First-principles data

With r2SCAN+U, we obtain for CeKRb₂Cl₆ (space group P2₁/c) an EFG tensor eigenvalue V_zz for Rb of -1.78 ×10²¹ V/m², a η_Q(Rb) of 0.91, a modulus of the rubidium nuclear quadrupole coupling e²Qq/h of 5.76 MHz, a Rb NQR frequency ν_NQR (highest line) of 3.25 MHz, an EFG tensor eigenvalue V_zz for K of -0.37 ×10²¹ V/m² and a η_Q(K) of 0.92.
With r2SCAN+rVV10, we obtain for PaRbSe₂S (space group P4/mmm) an EFG tensor eigenvalue V_zz for Se of -1.89 ×10²¹ V/m², a η_Q(Se) of 0.53, an EFG tensor eigenvalue V_zz for S of -1.35 ×10²¹ V/m², a η_Q(S) of 0.00, a modulus of the sulfur nuclear quadrupole coupling e²Qq/h of 2.27 MHz and a S NQR frequency ν_NQR (highest line) of 1.14 MHz.
With DFT (r2SCAN), we obtain for Co₂Pr₂SiC (space group Immm) an EFG tensor eigenvalue V_zz for C of -2.85 ×10²¹ V/m² and a η_Q(C) of 0.22.
With r2SCAN+rVV10, we obtain for In₅I₅Br (space group C2/m) an EFG tensor eigenvalue V_zz for Br of 1.38 ×10²¹ V/m², a η_Q(Br) of 0.73, a modulus of the bromine nuclear quadrupole coupling e²Qq/h of 10.3 MHz and a Br NQR frequency ν_NQR (highest line) of 5.57 MHz.